First-principles data

Sn4SSeTe2, sheet, on the lattice of Ge4SSeTe2 by HSE06 (remark: doubtful: this k-mesh is coarse for a metal) => electron work function 3.59 eV
Sc₂ZnS₄, two-dimensional structure, in the ZnIn₂S₄ lattice by MS2 (remark: doubtful) => electron work function 6.90 eV
WTaS₂Se₂, two-dimensional structure by PW91 => electron work function 5.62 eV
Hf₂SSe₂Te, two-dimensional structure, strained +1.6% along both in-plane axes by PBEsol => electron work function 4.99 eV
GaNaSSe, two-dimensional structure by PBE+SOC (remark: doubtful) => electron work function 7.33 eV
HfTaSe2Te2, sheet by PBEsol (remark: doubtful) => electron work function 4.77 eV
Pt₂SeTe, two-dimensional structure by PBE+SOC (remark: doubtful) => electron work function 4.48 eV
CrSe₂ (chromium diselenide), two-dimensional structure, +1% in-plane uniaxial strain perpendicular to the shortest lattice vector by r2SCAN => electron work function 6.08 eV
GeSe₂ (germanium diselenide), two-dimensional structure, in the TiSe₂ lattice by PBEsol => electron work function 5.22 eV
MoTaSe₄, two-dimensional structure by rev-vdW-DF2 => electron work function 5.62 eV
Sb (antimony), two-dimensional structure by LDA (remark: doubtful) => electron work function 3.98 eV
TaS2, sheet by PBE => electron work function 6.02 eV
HfWTe₄, two-dimensional structure by PBE => electron work function 5.04 eV
TiSe₂ (titanium diselenide), two-dimensional structure, in the TaSe₂ lattice by r2SCAN (remark: doubtful) => electron work function 5.42 eV
WCu₂Br₆, two-dimensional structure by PBEsol => electron work function 4.58 eV
TiCl₃ (titanium trichloride), two-dimensional structure by revPBE => electron work function 5.05 eV
HfSTe, two-dimensional structure, strained +1% along both in-plane axes by WC (remark: doubtful) => electron work function 4.70 eV
MoSnSe₄, two-dimensional structure, +0.8% in-plane uniaxial strain perpendicular to the shortest lattice vector by LDA => electron work function 5.39 eV
Re₂S₃Se, two-dimensional structure by PBEsol+SOC (remark: doubtful) => electron work function 4.37 eV
TaSe₂ (tantalum diselenide), two-dimensional structure, strained +2% along both in-plane axes by PBE => electron work function 5.46 eV
Ta₃S₅Te, two-dimensional structure by LDA (remark: doubtful) => electron work function 5.46 eV
Au₂Te₂Se, two-dimensional structure by PBE => electron work function 4.23 eV
MoReSe4, sheet, +0.8% uniaxial strain in its plane, at right angles to a shortest lattice vector by PBE => electron work function 4.36 eV
C (carbon), two-dimensional structure, +1.5% in-plane uniaxial strain perpendicular to the shortest lattice vector by LDA (remark: doubtful) => electron work function 4.69 eV